We ran r2SCAN+rVV10 on Cs₈In₁₁I [R3̄c, No. 167] and found that its magnetization M is 0.00 μ_B/atom. When Ag₃RuCl₆ [R3, No. 146] is calculated with r2SCAN+rVV10, the E_f is -0.71 eV atom⁻¹. We ran r2SCAN meta-GGA on the (101̄1) calcite-type SrCO₃ surface [R3̄c, No. 167] (remark: perhaps lowered by a distortion) and found that its surface energy σ is 0.38 J m-2. We ran r2SCAN+U on KMoO₂ [R3̄m, No. 166] and found that its density is 5.03 g/cc and its E_hull (compound itself excluded from the hull) is 5 meV atom⁻¹. When the (10-11) surface of Y2Mn3Al [R-3m] is calculated with r2SCAN meta-GGA, the WF is 2.86 eV. When MoAu₅P₄ [Cmc2₁, No. 36] is calculated with r2SCAN+rVV10, the density is 11.76 g/cc, the E_hull (compound itself excluded from the hull) is 118 meV atom⁻¹, the E_coh is 4.03 eV atom⁻¹ and the DOS(E_F) is 0.29 per eV per atom. We ran r2SCAN meta-GGA on LaCoB₄ [Pbam, No. 55] and found that its atomic volume is 10.7 Å3/atom. We ran r2SCAN meta-GGA on MnFeGe [Pnma, No. 62] and found that its E_f is -0.16 eV atom⁻¹. We ran vdW-DF-cx on Tl₄Sb₄TeS₇ [P1, No. 1] and found that its E_hull (compound itself excluded from the hull) is 39 meV atom⁻¹. We ran r2SCAN+U on Ni₂Si₃O₆(CO₃)₂ [C2/m, No. 12] and found that its maximum local moment m_max is 1.68 Bohr magnetons, its saturation magnetic polarisation J_s is 0.00 T and its energy change from FM to the most stable non-FM ordering is -12 meV per magnetic atom. We ran r2SCAN+rVV10 on Fe₄S₃ [P6₃, No. 173] and found that its theoretical smallest valence-to-conduction band separation at the same k-point is 0.65 eV. We ran r2SCAN+rVV10 on La₂ZnNiS₅ [Pnma, No. 62] and found that its atomic volume is 21.7 Å3/atom. When BaV₂O₂F₈ [P1̄, No. 2] is calculated with HSE06 hybrid DFT, the theoretical E_g is 5.65 eV. When Mg7Mn5V4O16 [P-4m2] is calculated with r2SCAN+U, the compression modulus is 170 GPa. We ran r2SCAN meta-GGA on Fe₃Sb [P6₃/mmc, No. 194] and found that its compression modulus is 116 GPa. When SrRu₂Si [Pnma, No. 62] is calculated with r2SCAN meta-GGA, the magnetization M is 0.00 μ_B/atom. We ran r2SCAN meta-GGA on Ti3NbGe2 [P-62m] and found that its atomic volume is 16.6 Å3/atom. When NaTiVO₅ [P2₁/c, No. 14] (no spin) is calculated with r2SCAN meta-GGA, the density is 3.36 g/cc and the E_coh is 5.89 eV atom⁻¹. We ran r2SCAN+rVV10 on Co₂RuSb₄ [Pc, No. 7] and found that its atomic volume is 19.1 Å3/atom. We ran r2SCAN meta-GGA on the (112̄0) NbMn₂ Laves phase surface and found that its WF is 4.13 eV. When FeB2 [Pmmn] is calculated with r2SCAN meta-GGA, the shear modulus of elasticity is 170 GPa and the modulus of elasticity is 424 GPa. When the (1 0 0) MoCr₂Mn₂ surface [I4/mmm, No. 139] is calculated with r2SCAN+rVV10, the surface energy σ is 2.39 J m-2. We ran HSE06 hybrid DFT on Bi₂Mg₈Te₅ [C2, No. 5] and found that its theoretical smallest valence-to-conduction band separation at the same k-point is 2.23 eV. We ran PBEsol+DMFT at 600 K with a fixed double counting, paramagnetic on ThFeSi₃ [I4mm, No. 107] (double counting: fixed, bands: pbesol, kelvin: 600) and found that its paramagnetic DMFT band gap is 0.0 eV, its ratio of the DMFT effective mass to the band mass is 1.14, its DMFT-calculated electronic heat capacity coefficient per f.u. is 5.8 mJ/(mol K²), its long-lived local magnetic moment (DMFT) is 0.13 Bohr magnetons and its maximum instantaneous local moment along a single axis (DMFT) is 1.65 Bohr magnetons.